Calculated properties

Fe₃PtNi₄ intermetallic (space group Cmmm) was studied in DFT-PBEsol, where its heat of formation equals -0.1 eV/atom.

scandium gallium nitride (Sc₅GaN₆) (space group P4/mmm) was studied in DFT (LDA), where its heat of formation equals -2.0 eV/atom.